According to transition-state theory on ωB97M-V//r²SCAN+rVV10, the reaction O-H* + SiMe3(NMe2) → O-SiMe3* + HNMe2 (SiMe3(NMe2) = (dimethylamino)trimethylsilane) on amorphous SiO2 with 4.1 OH/nm² (10 Pa gas pressure, 1.45 nm² cell) (remark: r2SCAN+rVV10 missed its lab check on sticking probabilities; one patch of a glass that a learned potential made; the saddle may be that of another motion; the slab has a lower form) has an Arrhenius activation energy Ea with the adsorbed state as initial state, T = 250 °C of 0.61 eV, a log k (base 10, k in s⁻¹) for the surface reaction from the adsorbed state at 250 °C of 5.5, a decadic logarithm of the reverse reaction rate constant, k in s⁻¹, at 250 °C of 0.4 and a log10 of the reaction probability at 250 °C of -3.6.